Simulation summary

Formula, System, Functional, Remark, Adiabatic ionisation potential (AIP) [eV]
gaseous Ta(NEt)F2, name: (ethylimido)difluorotantalum, ωB97M-V//ωB97X-D3(BJ), not checked against measurements, 7.97